Simulation summary

* L21 InPd2Y: BLYP enthalpy of formation -0.82 eV per atom
* ScZn4Al (F-43m): SCAN (remark: doubtful: it includes the strain energy of another functional's geometry) enthalpy of formation -0.18 eV per atom
* monoclinic SnAuNaSe2 (P2/c, monoclinic): revTPSS (remark: doubtful: it includes the strain energy of another functional's geometry) enthalpy of formation -0.48 eV per atom
* Cs2CaCdBi2 (P-4m2): GGA-PBEsol enthalpy of formation -0.59 eV per atom
* vacancy-ordered double perovskite Rb2SeBr6 (Fm-3m, cubic): GGA-PBEsol enthalpy of formation -1.10 eV per atom
* A15 SnZr3 (Pm-3n, cubic): SevenNet-l3i5 (machine-learned potential) enthalpy of formation -0.37 eV per atom
* MoCu (P21/m): r²SCAN enthalpy of formation 0.18 eV per atom
* LiMgZrAu (F-43m): r²SCAN enthalpy of formation -0.45 eV per atom
* trigonal Rh9CrTa2 (P-3m1, trigonal): optB88-vdW (remark: doubtful: it includes the strain energy of another functional's geometry) enthalpy of formation -0.41 eV per atom
* tetragonal Pt3RhHf2 (P4mm, tetragonal): r2SCAN+rVV10 (remark: doubtful: it includes the strain energy of another functional's geometry) enthalpy of formation -0.98 eV per atom
* tetragonal HgPdSc4 (P4/mmm, tetragonal): r²SCAN enthalpy of formation -0.45 eV per atom
* tetragonal CaBa3Se4 (P4/mmm, tetragonal): PET-OMat-S (machine-learned potential) enthalpy of formation -1.99 eV per atom
* Ta2HfC3 (Immm): RPA@r2SCAN enthalpy of formation -0.86 eV per atom
* orthorhombic AlTa7 (Cmmm, orthorhombic): HSE enthalpy of formation -0.06 eV per atom
* triclinic As4S7 (P-1, triclinic): r2SCAN+D3(BJ) enthalpy of formation -0.03 eV per atom
* orthorhombic Zn5AlV2 (C222, orthorhombic): PET-OMat-S (machine-learned potential) enthalpy of formation 0.07 eV per atom
* Ba2SrNP (P4/mmm): optPBE-vdW enthalpy of formation -0.82 eV per atom
* rhombohedral GaAu2Sr (R-3m, rhombohedral): GGA-PBEsol enthalpy of formation -0.56 eV per atom
* tetragonal AgY5 (P4/mmm, tetragonal): vdW-DF3-opt1 enthalpy of formation -0.09 eV per atom
* cubic Ni7Fe (Fm-3m, cubic): RPA@PBEsol (remark: doubtful: it includes the strain energy of another functional's geometry) enthalpy of formation -0.05 eV per atom
* monoclinic Pb2GeSiSe8 (C2/m, monoclinic): HSE enthalpy of formation -0.13 eV per atom
* Sr2RuH6 (Fm-3m): RPA@r2SCAN enthalpy of formation -0.63 eV per atom
* orthorhombic PdCs2ClBr3 (Amm2, orthorhombic): r2SCAN+SOC enthalpy of formation -1.54 eV per atom
* monoclinic Ta2ZrHfSe8 (C2/m, monoclinic): r2SCAN+D3(BJ) enthalpy of formation -1.20 eV per atom
* Li4Zn4As3P (Cm): vdW-DF2 enthalpy of formation -0.52 eV per atom
* monoclinic Ga2Cu2SeTe3 (C2, monoclinic): vdW-DF-cx enthalpy of formation -0.21 eV per atom
* delafossite AgInO2 (R-3m): r²SCAN enthalpy of formation -1.24 eV per atom
* tetragonal MgBa2S2Cl2 (I4/mmm, tetragonal): MS1 enthalpy of formation -2.23 eV per atom
* tetragonal LuCaS2 (P4/mmm, tetragonal): GGA-PBEsol enthalpy of formation -2.05 eV per atom
* Ti4InO2S (P-6m2): r²SCAN enthalpy of formation -1.70 eV per atom
* monoclinic Ga2CuAuTeSe3 (Cm, monoclinic): HSE enthalpy of formation -0.46 eV per atom
* trigonal K3ClI2 (P-3m1, trigonal): PBEsol+D3 enthalpy of formation -1.99 eV per atom